near-interface Si dangling bond with two C and one N back-bonds at nitrided SiO2 on 4H-SiC(11-20), 0.6 Å into the 4H-SiC from interface 2, total charge 0, reaction: Si• + H2 → Si-H + H
functional: r²SCAN
remark: one path at one site in one model; the end was held apart, and is no minimum; a doubtful saddle; no saddle lies above both ends; only H's modes are counted; the same calculation in HSE06 missed its lab check
zero-point vibrational energy (ZPVE) correction to the forward barrier height, with H: -0.110 eV
ZPE correction to the forward barrier (D): -0.078 eV
ΔE_ZPE,rev (H): 0.000 eV
zero-point vibrational energy correction to the reverse activation barrier, deuterium isotope: 0.000 eV
ZPE correction to the reaction energy (H): -0.110 eV
zero-point energy contribution to ΔE of reaction, with deuterium: -0.078 eV

an O dangling bond (backed by one Hf) near the interface of amorphous HfO2 on monolayer WS2, 1.4 Å into the amorphous HfO2 from interface 1, total charge 0, reaction: O-H + H′2 → O-H′ + HH′
functional: r²SCAN+rVV10
remark: one path at one site in one model; more than one step, with one saddle converged; only H's modes are counted, with one too many at the saddle; not checked against measurements
zero-point vibrational energy (ZPVE) correction to the forward barrier height, with H: 0.030 eV
ZPE correction to the forward barrier (D): 0.021 eV
ΔE_ZPE,rev (H): 0.036 eV
zero-point vibrational energy correction to the reverse activation barrier, deuterium isotope: 0.026 eV
ZPE correction to the reaction energy (H): -0.006 eV
zero-point energy contribution to ΔE of reaction, with deuterium: -0.004 eV

normal Hf-O bond near the interface of a-HfO2 on a-In2O3, 2.0 Å into the amorphous HfO2 from interface 1, total charge 0, reaction: among the atoms of Hf-O + HF, a step that breaks O-H and forms O-H
functional: r²SCAN
remark: one path at one site in one model; a more direct path may be much lower; only H's modes are counted; not checked against measurements
zero-point vibrational energy (ZPVE) correction to the forward barrier height, with H: -0.038 eV
ZPE correction to the forward barrier (D): -0.027 eV
ΔE_ZPE,rev (H): -0.032 eV
zero-point vibrational energy correction to the reverse activation barrier, deuterium isotope: -0.022 eV
ZPE correction to the reaction energy (H): -0.006 eV
zero-point energy contribution to ΔE of reaction, with deuterium: -0.004 eV

Ga dangling bond with two As and one O back-bond near the Al2O3/cation-terminated In0.5Ga0.5As(001) interface, 0.5 Å into the In0.5Ga0.5As from interface 1, the upper cation-terminated (001) face of In0.5Ga0.5As against Al2O3, total charge 0, reaction: Ga-H → bare Ga + H in a nearby bond
functional: r²SCAN
remark: one path at one site in one model; the bonds that change differ from those named; the products have a lower arrangement; only H's modes are counted; not checked against measurements
zero-point vibrational energy (ZPVE) correction to the forward barrier height, with H: -0.056 eV
ZPE correction to the forward barrier (D): -0.040 eV
ΔE_ZPE,rev (H): -0.049 eV
zero-point vibrational energy correction to the reverse activation barrier, deuterium isotope: -0.034 eV
ZPE correction to the reaction energy (H): -0.008 eV
zero-point energy contribution to ΔE of reaction, with deuterium: -0.005 eV

an O vacancy near the interface of amorphous Al2O3 on ZnO(11-20), 0.5 Å into the ZnO from interface 1, total charge +1, reaction: H in the O vacancy → the vacancy + H on a nearby anion
functional: r²SCAN
remark: one path at one site in one model; only H's modes are counted; not checked against measurements
zero-point vibrational energy (ZPVE) correction to the forward barrier height, with H: -0.033 eV
ZPE correction to the forward barrier (D): -0.023 eV
ΔE_ZPE,rev (H): -0.174 eV
zero-point vibrational energy correction to the reverse activation barrier, deuterium isotope: -0.123 eV
ZPE correction to the reaction energy (H): 0.141 eV
zero-point energy contribution to ΔE of reaction, with deuterium: 0.100 eV

regular Si-O bond near the interface of SiO2 on Si0.75Ge0.25(001) strained to Si, 0.6 Å into the Si0.75Ge0.25 from interface 1, total charge 0, reaction: Si-O + H2O → Si-OH + H-O
functional: r²SCAN
remark: one path at one site in one model; the products have a lower arrangement; only H's modes are counted; not checked against measurements
zero-point vibrational energy (ZPVE) correction to the forward barrier height, with H: -0.146 eV
ZPE correction to the forward barrier (D): -0.104 eV
ΔE_ZPE,rev (H): -0.125 eV
zero-point vibrational energy correction to the reverse activation barrier, deuterium isotope: -0.088 eV
ZPE correction to the reaction energy (H): -0.022 eV
zero-point energy contribution to ΔE of reaction, with deuterium: -0.015 eV

threefold-coordinated Ga atom with one dangling bond and three N neighbours, near the interface between SiO2 and the polar faces of GaN, 0.7 Å into the GaN from interface 1, the Ga face, (0001), of GaN against SiO2, total charge 0, reaction: Ga• + H2O → Ga-OH + H
functional: r²SCAN
remark: one path at one site in one model; the released atom ends up bonded, not free; may include a change elsewhere in the stack; only H's modes are counted; not checked against measurements
zero-point vibrational energy (ZPVE) correction to the forward barrier height, with H: -0.252 eV
ZPE correction to the forward barrier (D): -0.179 eV
ΔE_ZPE,rev (H): -0.129 eV
zero-point vibrational energy correction to the reverse activation barrier, deuterium isotope: -0.091 eV
ZPE correction to the reaction energy (H): -0.124 eV
zero-point energy contribution to ΔE of reaction, with deuterium: -0.087 eV

a Si dangling bond (backed by two Si and one O) near the interface of Al-doped HfO2/SiO2 on Si(001), 0.5 Å into the Si from interface 1, the upper (001) face of Si against SiO2, total charge 0, reaction: Si• + H2 → Si-H + H
functional: r²SCAN
remark: one path at one site in one model; the end is hardly a minimum; only H's modes are counted; the same calculation in HSE06 missed its lab check
zero-point vibrational energy (ZPVE) correction to the forward barrier height, with H: -0.119 eV
ZPE correction to the forward barrier (D): -0.084 eV
ΔE_ZPE,rev (H): -0.023 eV
zero-point vibrational energy correction to the reverse activation barrier, deuterium isotope: -0.016 eV
ZPE correction to the reaction energy (H): -0.096 eV
zero-point energy contribution to ΔE of reaction, with deuterium: -0.068 eV